Calculated properties

crystal  space group  method  formation energy per atom [eV atom⁻¹]
Mn₂Pt₂SbSn  #160  PET-OMat-S (machine-learned potential)  -0.38